First-principles data

HfO$_{2}$:Tb (Pca2₁, 6.25% cation-site substitution, 1.56% of O sites vacant for charge balance), stress-free, single Hf$_{30}$Tb$_{2}$O$_{63}$ special quasirandom structure, lowest-barrier path found without constraints for polarization reversal in 32 formula units; HSE06 on r2SCAN+rVV10 geometries (remark: 4f levels left out); computed bandgap energy (at the transition state) 5.04 eV
Zn+Hf co-substituted rocksalt Al$_{0.67}$Sc$_{0.33}$N (cation-site fractions: 8.33% Zn, 8.33% Hf), 0 GPa, Al$_{24}$Sc$_{16}$Hf$_{4}$Zn$_{4}$N$_{48}$ quasirandom supercell, single configuration; HSE06 on r2SCAN+rVV10 geometries (remark: this method missed its lab check); computed bandgap energy (counting any defect levels) 1.55 eV
ZrO$_{2}$, tetragonal, S.G. P42/nmc, cation sites 3.12% Si and 3.12% Ti, 0 GPa, Zr$_{30}$SiTiO$_{64}$ quasirandom supercell, single configuration; r2SCAN+rVV10 (remark: not checked against measurements); computed bandgap energy (counting any defect levels) 3.77 eV
perovskite BaTiO$_{3}$ with 1 K for Ba and 1 Ta for Ti per 8 formula units, SQS, no configurational averaging, zero stress, space group: Cm; DFT (LDA) (remark: not checked against measurements); computed bandgap energy 2.08 eV
bilayer of MoSiGeN4 (N-Ge-N-Mo-N-Si-N from the bottom) on MoSiGeN4 (N-Si-N-Mo-N-Ge-N from the bottom) in AbBcBbA BcCaCcB stacking, stacking sequence read from the bottom up, capital letters denote anions; rev-vdW-DF2 with spin-orbit coupling (remark: not checked against measurements); computed bandgap energy 1.19 eV
polar orthorhombic Hf$_{0.5}$Zr$_{0.5}$O$_{2}$ (space group Pca2_1) with 3.12% of the cations replaced by Al and 3.12% by P, 0 GPa, Hf$_{15}$Zr$_{15}$AlPO$_{64}$ quasirandom supercell, single configuration; hybrid DFT (HSE06) (remark: not checked against measurements); computed bandgap energy (counting any defect levels) 5.57 eV
polar orthorhombic (Pca21) ZrO2 with Ce on 6.25% of the cation sites, clamped to the polar phase's (111) plane at +1% biaxial strain, in its own lowest orientation, one quasi-random Zr30Ce2O64 cell; HSE06 on r2SCAN+rVV10 geometries (remark: not checked against measurements); computed bandgap energy (counting any defect levels) 3.93 eV
wurtzite GaN with Sr on 8.33% of the cation sites and Hf on 8.33% of the cation sites, stress-free, one quasi-random Ga40Sr4Hf4N48 cell; DFT (LDA) (remark: the same calculation in HSE06 missed its lab check); computed bandgap energy (counting any defect levels) 1.51 eV